Simulation summary

Calculations on Cu_Ge in rhombohedral GeTe with HSE06 yield a Cu–Te nearest-neighbour bond length for charge -1 of 2.54 angstrom and a Δr(Cu) from the lattice site, q = -1 of 1.02 angstrom.